First-principles data

aluminium orthovanadate (space group P-1), silicon-on-aluminum substitution (Si_Al), crystallographic site 2i, (x, y, z) = (0.46, 0.38, 0.71) / r2SCAN with HSE06 band edges (remark: further charges may be stable) / transition level above valence band (+1/0) 3.58 eV / transition level below conduction band (+1/0) 1.14 eV
Lu₀.₇₅Sc₀.₂₅Ag₄ (space group I4/m), configurationally random alloy / r2SCAN / volume 18.4 Å³ per atom
zinc monoxide, sulfur-lithium pair (S_O–Liᵢ) / HSE06 (remark: the host may rearrange around S_O(+2)) / binding energy (positive if they attract) (Fermi level at the valence band's top) -0.02 eV
(110) ZrGe₂O₆ surface (space group C2/c), outermost layer GeO₂, subsurface O, from the bulk band edges / r2SCAN / ionization potential 8.30 eV
ordered In₀.₅Al₀.₅P (space group I-42d), magnesium-on-indium substitution (MgIn) / HSE06 / transition level above valence band (0/-1) 0.05 eV / transition level below conduction band (0/-1) 2.30 eV
LiGeSbF6 (space group P3) / r2SCAN+rVV10 / layer thickness between outermost nuclei 3.23 Å / layer strain when freed 0.4 % / layer spacing in the crystal 4.54 Å / shortest contact between layers 2.94 Å
InAlSb2 (space group R3m), Sb on Al's site / r2SCAN+rVV10 with HSE06 band edges / transition level above valence band (+2/+1) 0.12 eV / transition level below conduction band (+2/+1) 1.04 eV / transition level above valence band (+1/0) 0.50 eV / transition level below conduction band (+1/0) 0.66 eV
h-BN (space group P63/mmc), B on N's site next to a vacancy of N / HSE06 (remark: B_N–v_N(-1) has rearranged away from the named sites) / transition level above valence band (0/-1) 3.57 eV / transition level below conduction band (0/-1) 1.98 eV